Computed values

* MgCdSSe (Pmm2), -3% biaxial strain in the (001) plane, other dimensions held: PBEsol average nearest-neighbor distance ⟨d$_{NN}$⟩ 2.452 Å, shortest center-to-vertex distance in the Se coordination polyhedron 2.503 Å, distance from Se to its farthest first-shell neighbor 2.570 Å
* Bi$_{2}$Cr$_{2}$Mn$_{2}$O$_{9}$ (Pbam): PBE+U a-axis length 8.299 Å, lattice parameter b 8.761 Å, lattice parameter c 6.219 Å
* moschelite (dimercury diiodide), ε_[100] = -0.75%, uniaxial: MACE-MPA-0+D3(BJ) (machine-learned potential) E$_{strain}$ 0.036 meV/atom, uniaxial stress (+ tensile, − compressive) -0.041 GPa
* CaCd2P2 (P-3m1), at 6 GPa: PBEsol (remark: doubtful) average electronic part of the relative permittivity 12.04, polarization-averaged long-wavelength refractive index 3.469